DFT results

Calculations on one Ar atom in BPSG with an atomic ratio B:P:Si = 3:2:14 (modeled as Si₂₈B₆P₄O₇₅) (at the bottleneck in one glass model, encircled by 7 Si, 1 B, 3 P and 11 O atoms, centred 2.36 Å from the closest atom of the undistorted host, tightest contact 2.69 Å from guest Ar to host O) with r²SCAN on r²SCAN+rVV10 geometries (remark: not checked against measurements; the glass is a bond-switching model) yield a permeation activation energy EP (maximum along the most favorable pathway through the glass, measured from the free gas) of 0.94 eV and a diffusion barrier (highest point on the lowest-barrier path through the glass, relative to the lowest-energy site) of 0.99 eV.
With HSE06 hybrid DFT, we obtain for m-phase ZrO₂ (P21/c) containing silicon at 6.25% and cerium at 6.25% of all cations (relaxed lattice parameters and positions (zero stress), one Zr₂₈Si₂Ce₂O₆₄ SQS, no configurational averaging) (remark: the monoclinic phase is strongly distorted) an εr^S (static, mean) of 19.5, a smallest principal component of the clamped static dielectric tensor of 17.1, a second-largest principal static permittivity at constant strain of 19.5 and a highest principal static relative permittivity at constant strain of 21.9.
With LAK on r²SCAN geometries, we obtain for an In atom (neighbours O at 2.07, 2.12, 2.15, 2.23 and 2.28 Å; nearest metal In at 3.28 Å; 3.01 Å from the defect) at an O vacancy (charge +2; the missing O was bonded to 3 In and 1 Zn; nearest metals Zn at 1.9 Å, In at 1.9 Å, In at 2.6 Å, In at 2.9 Å and In at 3.0 Å) in a-InGaZnO (In:Ga:Zn = 3:1:2) (remark: such values missed their lab check, which had only other elements; a learned potential made the glass) a nuclear quadrupole interaction constant C_Q(¹¹⁵In) of 278 MHz and an electric field gradient asymmetry parameter of 0.36.
With HSE06 hybrid DFT, we obtain for V_O defect in the interface region of a-Al₂O₃ on a-SiO₂ (distance to interface 2 = 3.0 Å, in a-SiO₂, Si coordination number 2) (remark: one site in one model; a metastable level; this method missed its lab check) an ε(+1/0) − E_VBM, a-Al₂O₃ of 2.16 eV, an Ec − E(+1/0), amorphous Al₂O₃ of 3.28 eV, an ε(+1/0) − E_VBM, a-SiO₂ of 2.65 eV and an Ec − E(+1/0), amorphous SiO₂ of 4.82 eV.
With transition-state theory on ωB97M-V//r²SCAN+rVV10, we obtain for acetic acid adsorbed on amorphous TiO2 with 4.1 OH per nm² (1.46 nm² cell, gas at 10 Pa) (remark: not checked against measurements; one patch of a glass that a learned potential made) a base-10 logarithm of the equilibrium fractional coverage of the intact adsorbate at 250 °C, without reactions of -2.2.
Calculations on gaseous COS (name: carbonyl sulfide) with CCSD(T)//ωB97X-D3(BJ) (remark: not checked against measurements; the ion is at best metastable) yield an EA_ad of -0.02 eV and a vertical detachment energy of the anion of 1.32 eV.
With r²SCAN with semicore states, we obtain for a Zn atom (bonded to 5 O at 1.99 to 2.14 Å) in amorphous In-Ga-Zn oxide (In:Ga:Zn = 2:2:1) (defect-free, quenched sample 5) (remark: such values missed their lab check; a learned potential made the glass) a ⁶⁷Zn C_Q of -12.1 MHz.
With HSE06 (relaxed in HSE06), we obtain for N on O's site in amorphous In2O3 (at an O site originally bonded to In at 2.12 Å, In at 2.15 Å, In at 2.17 Å, In at 2.47 Å) (remark: a learned potential made the glass; not checked against measurements, and a related check on crystals missed; one site in one model) a (0/-) CTL below the CBM of 0.47 eV and a (0/-) CTL above the VBM of 1.63 eV.
Calculations on rhombohedral La₂CCl in #166 (relaxed using the r2SCAN functional) with HSE06 + Boltzmann transport with a constant relaxation time (remark: the same calculation in r2SCAN missed its lab check on Hall coefficients for a constant mean free path; so anisotropic that a polycrystal's value can lie far from the mean) yield a weak-field ordinary Hall coefficient at 295 K with the magnetic field along the a axis of -5.06 ×10⁻¹⁰ m³/C, an ordinary Hall resistivity per unit field ρH/B at 295 K for weak B along c (negative for electron-like conduction) of -4.51 ×10⁻¹⁰ m³/C and an orientation-averaged normal Hall coefficient at 295 K (low field, negative for n-type conduction) of -4.88 ×10⁻¹⁰ m³/C.
Calculations on Ni_2 on tetragonal W₂N (β-Mo₂N type), clean (001) surface (lowest-energy isomer identified, without surface reaction) with RPBE (remark: the same calculation in r2SCAN+rVV10 missed its lab check; rests on an intact structure that is metastable against reacting with the surface; the surface is metastable, as it has a lower form) yield a cluster binding energy per atom vs. separated adatoms on the surface (positive = bound) of -0.26 eV, an adatom detachment energy (one atom, final state an isolated adatom) of -0.52 eV, a formation energy per atom relative to the bulk metal of 0.49 eV and an E_bind per atom, free-atom reference (positive = stable) of 3.65 eV.
Calculations on the Bi_Si-Sb_Si complex in elemental silicon (charge 0, atom: Sb with 6 Si at 2.52 to 3.20 Å and 1 Bi at 3.14 Å, part of the defect) with r²SCAN ΔSCF (remark: such values missed their lab check, which had only other elements; one k-point can split like atoms by about 0.3 eV) yield a ΔEB(Sb 3d) relative to Sb_Si (q = +1) of -1.07 eV, a Sb 3d initial-state CLS vs. Sb_Si (q = +1) of -0.82 eV and a Sb 3d XPS shift due to final-state effects (referenced to antimony substituting for silicon in the +1 charge state) of -0.25 eV.
Calculations on substitutional O on the As site at the Ga-core 90° Shockley partial in cubic gallium monoarsenide in #216 (Burgers vector 1/6⟨112⟩, line along ⟨110⟩, glide plane (111), core structure: glide set, with the double-period reconstruction, one defect per 16.0 Å of line) with r2SCAN meta-GGA (remark: this method missed its lab check in Si) yield a segregation energy to the dislocation for charge state 0, sign chosen so that positive means attraction of 0.95 eV.
With r²SCAN with HSE06 band edges + a polaron self-interaction correction, we obtain for a K_Mg center in magnesium monoxide (remark: this method missed its lab check on levels) a ZPL position for electron capture by a center of charge 0 of 5.11 eV, an E_rel (e⁻ capture at q = 0) of 1.11 eV, a mean phonon energy of the q → q − 1 electron-capture transition with q = 0 of 68 meV, a S (Huang–Rhys, lower bound) for e⁻ capture at q = 0 of 16.4, a classical barrier for nonradiative electron capture in the 0 charge state of 3.63 eV and a PL FWHM (300 K, electron capture, initial charge 0) of 0.69 eV.
Calculations on Rh(CH₃)(CO)₂ on the mixed aluminum/rhodium-terminated RhAl (110) surface with optB88-vdW//rev-vdW-DF2 (remark: the same calculation in rev-vdW-DF2 missed its lab check) yield a formation energy relative to Rh(s), CH₄(g), H₂O(g) and H₂(g) of 2.97 eV.
Calculations on the removal of one surface atom as AlCl(g) on clean Al(111) surface after uptake of 1.2 Cl atoms/nm² (lateral cell area of 0.83 nm²) with RPBE//r²SCAN+rVV10 (remark: not checked against measurements; an upper bound) yield a lowest removal energy found among the sites, with any ligands supplied by the surface of 1.88 eV.
Calculations on the gas-phase DEA reaction e⁻ + CF → C + F⁻ with PBE0-D3(BJ)//ωB97X-D3(BJ) (remark: not checked against measurements) yield a thermodynamic energy threshold E_thr at 0 K of 2.53 eV.
With transition-state theory with Eckart tunneling on PBE0-D3(BJ)//ωB97X-D3(BJ), we obtain for the gas-phase reaction MoOCl4 + HOSiH2OSiH2OH → MoO(OSiH2OSiH2OH)Cl3 + HCl (second reactant: a molecular model of a pair of neighbouring silanols; surface modeled: silica) (remark: not checked against measurements; a proton relay through the neighboring OH wasn't searched, and can be far lower) a log10 k at 100 °C (high-pressure limit, k in cm³ molecule⁻¹ s⁻¹) of -16.0, a log10 k at 200 °C (high-pressure limit, k in cm³ molecule⁻¹ s⁻¹) of -16.0, a log10 k at 300 °C (high-pressure limit, k in cm³ molecule⁻¹ s⁻¹) of -16.0 and a log10 k at 400 °C (high-pressure limit, k in cm³ molecule⁻¹ s⁻¹) of -16.0.
With DFT-LDA, we obtain for wurtzite AlN with Zn on 8.33% of the cation sites and Si on 8.33% of the cation sites ((0001) film at +3% biaxial strain, one quasi-random Al40Zn4Si4N48 cell, lowest unconstrained path found for polarization reversal in 48 formula units) (remark: not checked against measurements) a ΔEsw (switching barrier) of 76.6 meV per formula unit.
Calculations on ZrO₂ (Pca2₁) ((001) epitaxial film, in-plane biaxial strain +3%) with DFT (PBEsol) (remark: not checked against measurements) yield an εr^S (static, mean) of 30.8, a clamped out-of-plane dielectric constant of the film (static) of 31.0, a one third of the trace of the optical dielectric tensor of 5.51, a static relative permittivity εr along the long axis a at constant strain of 24.0, an εb at fixed strain (static) of 37.4 and a static relative permittivity εr along the polar c-axis at constant strain of 31.0.
Calculations on RuO3 adsorbed on Ru(10-11) with optB88-vdW//rev-vdW-DF2 (remark: the same calculation in rev-vdW-DF2 missed its lab check) yield an Ead (negative = bound) of -5.57 eV and a ΔEf (vs. Ru(s), H₂O(g), H₂(g)) of 0.19 eV.
With r2SCAN meta-GGA, we obtain for a Zn atom (bonded to 5 O at 1.96 to 2.18 Å) in a-InGaZnO (In:Ga:Zn = 1:1:4) (sample 4, generated by quenching, no defect introduced) (remark: such values missed their lab check; a learned potential made the glass) a ⁶⁷Zn C_Q of -18.3 MHz and an electric field gradient asymmetry parameter of 0.45.
Calculations on an m-HfO₂ (111) slab in vacuum (P21/c, 2 cation layers) (bare slab, in-plane cell relaxed, areas from the unrelaxed cell) with r²SCAN+rVV10 (remark: this method missed its lab check; the film left that phase as it relaxed, and what it became depends on the search) yield a percentage change from bulk in the separation of cation layers 1 and 2 (labelled from the surface inwards, mean of upper and lower faces) of 8.5 %.
With ωB97M-V//r²SCAN+rVV10, we obtain for the ligand transfer F* + Hhfac → hfac* + HF, which hands hfac to a top In atom (originally bonded to 6 F) on InF₃(01-12) facet (lateral cell area of 1.17 nm²) (remark: not checked against measurements; the product has a lower form) a ΔE_rxn (separated reactants → separated products) of 0.42 eV and an energy to desorb the gaseous product of 1.12 eV.
Calculations on the band of the skeletal bend at N bonded to two C and Hf (mixed with the Hf-N stretch of N bonded to two C and Hf; rock of CH3 bonded to N; one mode per cell) at the reacting site before the step O-Hf(C5H5)(NMe2)2* → O-HfH(C5H5)(NMe2)* + MeN=CH2 (earlier: HfCp(NMe2)3 binds at O-H and loses NMe2 as HNMe2) on α-cristobalite SiO₂(101) surface with 4.9 single silanol groups per nm² (lateral cell size 1.6 nm²) with r²SCAN+rVV10 (remark: not checked against measurements) yield an infrared intensity per cell for polarization perpendicular to the surface of 0.3 km/mol.